Task: estimate the PET-OMat-S (machine-learned potential) result for tetragonal Zr$_4$CoGa [#124].
Answer: E$_{form}$ -0.36 eV/atom

Q: What does HSE06 give for monoclinic NbCuTe$_2$ [#11] (remark: doubtful: it includes the strain energy of another functional's geometry)?
A: The E$_{form}$ is -0.47 eV/atom.

Task: estimate the LDA result for cubic ScPdCu$_4$ [#216] (remark: doubtful: it includes the strain energy of another functional's geometry).
Answer: E$_{form}$ -0.35 eV/atom

Q: What does r2SCAN give for tetragonal SrSc$_2$In$_3$ [#123]?
A: The E$_{form}$ is -0.52 eV/atom.

Q: What does r²SCAN+SOC give for monoclinic Au$_5$Ga$_2$Pb$_2$ [#12] (remark: doubtful: it includes the strain energy of another functional's geometry)?
A: The E$_{form}$ is -0.11 eV/atom.

Task: estimate the PBEsol result for monoclinic SnPb$_2$Cd$_2$S$_5$ [#8].
Answer: E$_{form}$ -0.51 eV/atom

Q: What does r²SCAN+rVV10 give for monoclinic TiNiSnS$_3$ [#11]?
A: The E$_{form}$ is -0.96 eV/atom.

Task: estimate the HSE06 result for triclinic CsS$_3$ [#2].
Answer: E$_{form}$ -0.60 eV/atom

Task: estimate the RPA@r²SCAN result for cubic Sr$_2$ZrTaO$_6$ [#225].
Answer: E$_{form}$ -3.29 eV/atom

Task: estimate the LDA result for Sr4Mg2Bi3P [Cm] (remark: doubtful: it includes the strain energy of another functional's geometry).
Answer: E$_{form}$ -0.93 eV/atom

Q: What does AM05 give for monoclinic KGaSe$_2$ [#15]?
A: The E$_{form}$ is -0.93 eV/atom.

Q: What does PET-OMat-S+D3(BJ) (machine-learned potential) give for triclinic AlGa$_2$Se$_3$ [#2]?
A: The E$_{form}$ is -0.60 eV/atom.

Task: estimate the PET-OMat-S (machine-learned potential) result for monoclinic Ca$_2$Pd$_2$In$_3$ [#12].
Answer: E$_{form}$ -0.63 eV/atom

Task: estimate the PET-MAD-S 1.6 (machine-learned potential) result for ScPt2Zn2Ga2 [R-3m].
Answer: E$_{form}$ -0.73 eV/atom

Task: estimate the PBEsol result for trirutile NiSb$_2$O$_6$.
Answer: E$_{form}$ -1.29 eV/atom

Q: What does HSE06 give for RhGa4 [P-421c] (remark: doubtful: it includes the strain energy of another functional's geometry)?
A: The E$_{form}$ is -0.39 eV/atom.

Q: What does PET-OMAD-S (machine-learned potential) give for trigonal Pb$_5$SnS$_3$Se$_3$ [#156]?
A: The E$_{form}$ is -0.52 eV/atom.

Q: What does PBEsol give for tetragonal BaRuO$_4$ [#88] (remark: not the ground state)?
A: The E$_{form}$ is -1.64 eV/atom.

Q: What does r²SCAN+D3(BJ)-ATM give for monoclinic In$_2$Sb$_2$TeS$_5$ [#8]?
A: The E$_{form}$ is -0.46 eV/atom.

Q: What does HSE06 give for triclinic Li$_2$Cd$_2$In$_2$Te$_5$Se [#1]?
A: The E$_{form}$ is -0.74 eV/atom.

Q: What does r2SCAN give for trigonal SrCaZn$_2$Si$_2$ [#164]?
A: The E$_{form}$ is -0.52 eV/atom.

Q: What does SevenNet-0 (machine-learned potential) give for BaSrAl2Nb2O10 [C2]?
A: The E$_{form}$ is -2.91 eV/atom.

When PbO2 (tetragonal, P42/mnm) is measured, the formation enthalpy is -277.4 kJ/mol (298 K).
Q: What does WC give for pyrite-type PbO2 [Pa-3] (remark: doubtful: it includes the strain energy of another functional's geometry)?
A: The E$_{form}$ is -0.85 eV/atom.

Task: estimate the PBEsol result for Rb2PdPtO4 [Amm2, orthorhombic].
Answer: E$_{form}$ -0.93 eV/atom